DFT results

When YFeS3 (space group #221) is calculated with PET-OMat-S (machine-learned potential), the ΔEf is -0.76 eV atom⁻¹.
When La2NbVO8 (space group #82) is calculated with PBEsol, the ΔEf is -3.12 eV atom⁻¹.